K₂MgGeS₄ in I4̄2m, (100)-oriented surface, slab thickness = 11.4 Å by SevenNet-l3i5 (machine-learned potential) -> specific surface energy 0.17 J/m^2
Ba₂AuP in R3̄m, (112̄0)-oriented surface, slab thickness = 9.3 Å by HSEsol+SOC (remark: doubtful: it includes the strain energy of another functional's geometry) -> specific surface energy 0.59 J/m^2
Nb₆WPt in I4/mmm, (100)-oriented surface, slab thickness = 11.4 Å by DFT (LDA) (remark: doubtful: it includes the strain energy of another functional's geometry) -> specific surface energy 2.78 J/m^2
Li₂TlAsI₆ in R3̄, (112̄0)-oriented surface, slab thickness = 10.8 Å by DFT-HSE06 -> specific surface energy 0.09 J/m^2
MgPtPd₄ in Cmmm, (010)-oriented surface, slab thickness = 11.6 Å by EAM (force field) -> specific surface energy 1.76 J/m^2
ZnInNO in Pca2₁, (100)-oriented surface, slab thickness = 5.9 Å by r2SCAN+D3(BJ)-ATM -> specific surface energy 1.26 J/m^2
Zr₆C₃N₂ in C2/m, (110)-oriented surface, slab thickness = 4.7 Å by SG4 (remark: doubtful: it includes the strain energy of another functional's geometry) -> specific surface energy 2.67 J/m^2
RaWF₆ in R3̄m, (112̄0)-oriented surface, slab thickness = 7.6 Å by DFT-PBEsol -> specific surface energy 0.19 J/m^2
TaCo2Ni in I-4m2, (100) surface, 5.4 Å film by DFT-PBEsol -> specific surface energy 3.21 J/m^2
ordered Sn₀.₇₅Ge₀.₂₅Se in P2/c, (110)-oriented surface, slab thickness = 10.5 Å by DFT-r2SCAN (remark: doubtful: it includes the strain energy of another functional's geometry) -> specific surface energy 0.15 J/m^2
LaCoO₃ (lanthanum cobaltite) in Pnma, (001)-oriented surface, slab thickness = 10.8 Å by DFT-r2SCAN -> specific surface energy 1.37 J/m^2
MgCu₃Zn₂ in P6₃/mmc, (101̄0)-oriented surface, slab thickness = 3.6 Å by DFT-r2SCAN -> specific surface energy 1.45 J/m^2